DFT results

An O atom (bonded to 2 In, 1 Ga and 1 Zn; 2.84 Å from the defect) at an O vacancy holding two H (charge 0; as two H on metals; the missing O was bonded to 1 In and 3 Zn; nearest metals Zn at 1.9 Å, In at 2.0 Å, Zn at 2.1 Å, Zn at 2.9 Å and Zn at 3.1 Å) in low-density a-InGaZnO₄ (ρ = 4.75 g/cm³) was studied in DFT-r2SCAN (remark: such values missed their lab check; a learned potential made the glass), where its ¹⁷O QCC (C_Q) equals 3.45 MHz and its EFG tensor asymmetry equals 0.48.